First-principles data

In3Cd2ZnP3Se3 (space group Cm) was studied in DFT-PBEsol (remark: doubtful), where its mean electronic dielectric constant ε_∞ equals 10.80 and its isotropically averaged refractive index n(λ → ∞) equals 3.286.
Within TM, a neutral Pt-on-Ca antisite defect in CuPt3Ca2 (space group R-3m) (24-atom supercell) is found to have a density of states N(E) averaged over approximately E_F ± 0.4 eV of 0.467 states/eV per atom.
Cu substituting for Ru in RuN2 (space group Pnnm) (1 in 8) was studied in DFT-HSE06, where its ΔE_sub equals 1.19 eV.
Ir2LaGeSi (space group I4mm) was studied in DFT-r2SCAN, where its formation energy from the elements equals -1.00 eV/atom.
Y8C2Bi3Sb (space group Amm2) was studied in DFT-r2SCAN, where its density equals 6.649 g/cm^3, its average nearest-neighbour interatomic distance equals 2.653 angstrom, its unit-cell parameter a equals 6.830 angstrom, its lattice parameter b equals 6.830 angstrom, its unit cell dimension c equals 15.89 angstrom and its mean nearest-neighbour (NN) distance of antimony for a coordination number of 9 equals 3.332 angstrom.
The (100) surface of RuSn2 (space group I4/mcm) (6.4 Å film) was studied in DFT-PBEsol, where its density of states N(E) averaged over approximately E_F ± 0.2 eV equals 0.443 states/eV per atom.
Within DFT-r2SCAN, a Zr substitutional on Hf (site 1 of 3) in TiHf6N7 (space group R-3m) (doped with 5.56% zirconium) is found to have a density of states N(E) averaged over approximately E_F ± 0.4 eV of 0.319 states/eV per atom.
Within DFT-HSE06, In5Al3Pt6Si (space group R3) is found to have a computed electronic band gap of 0.00 eV.
Co4LaCaGe4(101) (space group P4/mmm) (11.1 Å thin film) was studied in r2SCAN+rVV10, where its WF equals 4.46 eV.
Sb substituting for V (next to 1 S and 5 Se) in Mo2V2S5Se3 (space group Pm) (1 in 4) was studied in r2SCAN+D3(BJ) (remark: doubtful), where its total spin moment per cell equals 1.432 μB.
Within PET-OMAD-S+D3(BJ) (machine-learned potential), Zn2BeTeSe2 (space group Cm) is found to have an isotropic shear modulus μ (Hill approximation) of 30.67 GPa, a Hill-averaged Young's modulus of 79.65 GPa, a highest zone-center phonon frequency of the computed cell of 511.7 cm-1, an E_mix (ref. BeZn2Te3 and BeZn2Se3, both P3m1) of 17.11 meV per atom, a Poisson's ratio (Voigt–Reuss–Hill average) of 0.299 and a polycrystalline longitudinal elastic wave velocity v_l of 4.421 km/s.
The (010) surface of CaAu3Sn3 (space group P21/m) (7.0 Å film) was studied in DFT (LDA), where its density of states N(E) averaged over approximately E_F ± 0.2 eV equals 0.318 states/eV per atom.
Y2MgS3 (space group P-3m1) was studied in DFT-r2SCAN (remark: doubtful: it includes the strain energy of another functional's geometry), where its formation energy from the elements equals -2.05 eV/atom.
Within DFT-r2SCAN, Sn substituting for Ge in TiNi3Ge2 (space group P63/mmc) (1 in 12) is found to have a ΔE_sub of 0.74 eV.
Within r2SCAN+D3(BJ), PtRhLa2P2(11-20) (space group P-6m2) (8.3 Å thin film) is found to have a surface energy of 1.65 J m⁻².
Ga2Ca3Ge2(010) (space group Immm) (4.4 Å thin film) was studied in MACE-MPA-0 (machine-learned potential), where its surface energy equals 0.72 J m⁻².
Within DFT-PBEsol, Mo2Ti3WC6 (space group C2/m) is found to have a lowest ω_opt(Γ) (< 0 if imaginary) of 130.2 cm-1.
Within DFT-PBEsol, Mo8W3Ta(001) (space group Immm) (9.4 Å thin film) is found to have a surface energy of 3.70 J m⁻².
Within DFT-HSE06, Zn3Cd2Se2Te3 (space group Cm) is found to have an atomic volume of 28.9 Å3/atom.
Within DFT-HSE06, a Ti substitutional on Cr in Ir3Cr (space group Pm-3m) (on 1 of 8 sublattice sites) (remark: doubtful: it includes the strain energy of another functional's geometry) is found to have a ΔE_sub of -2.17 eV.
GaAu3Mg4 (space group P4/mmm) was studied in PBEsol+D3(BJ), where its density of states N(E) averaged over approximately E_F ± 0.2 eV equals 0.288 states/eV per atom.
A Se substitutional on C in Mg2C (space group Fm-3m) (on 1 of 16 sublattice sites) was studied in AM05 (remark: doubtful: it includes the strain energy of another functional's geometry), where its ΔE_sub equals -0.67 eV.
SiC (space group Amm2) was studied in DFT-PBEsol, where its computed electronic band gap equals 0.23 eV. As measured, SiC (4H, P63mc) has a band gap of 3.26 eV (below 5 K).
Within BLYP, Al3CrZn2O8 (space group R-3m) is found to have a largest on-site spin moment of 2.693 μB.
Mo substituting for Nb (7-fold site) in Nb5Se4 (space group I4/m) (1 in 15) was studied in DFT-r2SCAN, where its ΔE_sub equals 1.18 eV.
Within r2SCAN+D3(BJ)-ATM, Br substituting for S in a sheet of Mo2SSe2Te (16.7% Br) (remark: doubtful: the cells may be in different spin or electronic states, so their differences needn't come from the stated change) is found to have a WF of 3.65 eV.
PdLaAs(11-20) (space group P63/mmc) (4.4 Å thin film) was studied in DFT-r2SCAN, where its ionization energy equals 4.06 eV.
Within DFT-HSE06, Sn2Mg5(010) (space group Ibam) (14.1 Å thin film) is found to have a WF of 3.71 eV.
Within DFT-r2SCAN, a neutral Ti vacancy defect (5-fold site) in Ti3SiO8 (space group Cm) (36-atom supercell) is found to have a mean radial displacement of the defect's first coordination shell (positive outward) of 0.086 angstrom and a maximum host-atom displacement Δr_max of 0.734 angstrom.
Within HLE17, a Zn substitutional on Si (site 2 of 2) in moganite (SiO2) (space group C2/c) (on 1 of 18 sublattice sites) is found to have a total spin moment per cell of 2.001 μB and a largest on-site spin moment of 0.460 μB.
MoTiNb2C4 (space group I-4m2) was studied in r2SCAN+SOC, where its density of states N(E) averaged over approximately E_F ± 0.4 eV equals 0.410 states/eV per atom.
A Bi substitutional on Nb in L21 AlRu2Nb (doped with 25% bismuth) was studied in SG4, where its density of states N(E) averaged over approximately E_F ± 0.4 eV equals 0.142 states/eV per atom.